bare Ru(0001) surface, reaction CoCp2 → C10H9Co* + H* (by C-H scission; CoCp2 = bis(cyclopentadienyl)cobalt) at a full inhibitor layer of (dimethylamino)trimethylsilane (bound by SiMe3(NMe2) → SiC5H14N* + ½ H2; 1.9 per nm²), 1.57 nm² cell
functional: r²SCAN+rVV10
remark: an unconfirmed saddle; the inhibitors move aside, over an unknown barrier
length of the reacting C–H bond in the transition-state structure: 1.45 Å
length of the reacting H–Ru bond in the transition-state structure: 1.67 Å
length of the reacting C–Ru bond in the transition-state structure: 2.07 Å